We ran r2SCAN+rVV10 on acetylacetone (enol) adsorbed on bare Mo(110) (coverage 0.89 per nm², intact) and found that its length of the shortest adsorbate-to-surface C-Mo bond is 2.22 Å, its length of the shortest adsorbate-to-surface O-Mo bond is 2.04 Å, its length of the shortest adsorbate-to-surface H-Mo bond is 2.04 Å, its largest adsorption-induced change in C-O bond length is 0.140 Å, its largest Δd(C-C) on adsorption is 0.084 Å and its largest adsorption-induced change in C-H bond length is 0.055 Å.